Computed values

amorphous InGaZnO4 (cooled at 3 K/ps), O atom (neighbours Zn at 1.91 Å (which has 4 O), Zn at 1.97 Å (4 O), In at 2.02 Å (6 O)), defect-free, quenched sample 2, rearranged to a lower form, 1 eV broadening, energy scale calibrated to ZnO's measured peak by LAK with a full core hole on r2SCAN geometries (remark: such values missed their lab check; a learned potential made the glass) → photon energy at which the O K-edge absorption cross section first reaches 0.25 Mb 531.48 eV, O K-edge XAS centroid (528–548 eV) 538.48 eV, E_peak (O K-edge XAS, peak 1 of 5) 533.9 eV, energy of the 2nd of 5 maxima in the oxygen K-edge X-ray absorption spectrum 536.9 eV, O K-edge XAS peak energy E_peak (3rd of 5) 538.7 eV, O K-edge XAS peak position (4th of 5 peaks) 542.7 eV
amorphous Ga-Zn-O with Ga:Zn = 1:1, O atom (neighbours Ga at 1.91 Å (which has 5 O), Zn at 2.01 Å (5 O), Zn at 2.06 Å (4 O), Zn at 2.07 Å (4 O); 2.72 Å from the defect) at an O vacancy (charge 0; the missing O was bonded to 2 Ga and 1 Zn; nearest metals Ga at 1.5 Å, Ga at 1.6 Å, Zn at 2.3 Å, Zn at 3.3 Å and Ga at 3.6 Å), broadening width 1 eV, energies corrected to reproduce the experimental peak in ZnO by r2SCAN with a full core hole (remark: such values missed their lab check; a learned potential made the glass) → photon energy at which the O K-edge absorption cross section first reaches 0.25 Mb 531.85 eV, O K-edge XAS centroid (528–548 eV) 538.84 eV, E_peak (O K-edge XAS, peak 1 of 2) 534.5 eV, energy of the 2nd of 2 maxima in the oxygen K-edge X-ray absorption spectrum 540.2 eV
amorphous In-Ga-Zn-O (In:Ga:Zn = 1:4:1), O atom (neighbours Ga at 1.87 Å (which has 4 O), Zn at 1.93 Å (4 O), In at 2.23 Å (6 O); 1.43 Å from the defect) at an O vacancy (charge +2; the missing O was bonded to 2 Ga and 1 Zn; nearest metals Zn at 2.0 Å, Ga at 2.3 Å, Ga at 2.6 Å, In at 3.0 Å and Ga at 3.7 Å), broadening width 1 eV, energies corrected to reproduce the experimental peak in ZnO by r2SCAN with half a core hole (remark: such values missed their lab check; a learned potential made the glass; includes a lasting rearrangement of the glass) → photon energy at which the O K-edge absorption cross section first reaches 0.25 Mb 531.92 eV, O K-edge XAS centroid (528–548 eV) 538.34 eV, E_peak (O K-edge XAS, peak 1 of 3) 535.2 eV, energy of the 2nd of 3 maxima in the oxygen K-edge X-ray absorption spectrum 537.1 eV, O K-edge XAS peak energy E_peak (3rd of 3) 545.1 eV